Computed values

[AM05] AgAuCuBi [P3m1] (remark: doubtful: it includes the strain energy of another functional's geometry): heat of formation = 0.33 eV per atom
[r2SCAN meta-GGA] Rb2CsScF6 [I4/m]: effective mass of electrons = 0.52 m_e
[rev-vdW-DF2] Pb4SSeTe2 [Pm] (remark: doubtful): reciprocal of the direction-averaged inverse hole effective mass = 0.188 m_e
[DFT (PBEsol)] ScIn2GaN4 [Cm], -1.5% biaxial strain in the (001) plane, other dimensions held (remark: doubtful): reciprocal of the direction-averaged inverse hole effective mass = 1.142 m_e